Calculated properties

| compound | case | method | remark | binding energy of the reactant to the surface (negative if bound) [eV] | energy change on forming the product from the separated reactants [eV] |
|---|---|---|---|---|---|
| F/Si(100)-(2×1) with F-Si-Si-F dimers | etch step F2(g) → F (on a further Si and a further Si) + F (on the site's own Si), with the surface's Si-Si parted (the first reaction of F2 near the Si-Si dimer bond of (*Si)2(*SiF)SiF; biaxially strained by +2%), simulation cell of 1.23 nm² | rev-vdW-DF2//r²SCAN+rVV10 | not checked against measurements | -0.10 | -6.41 |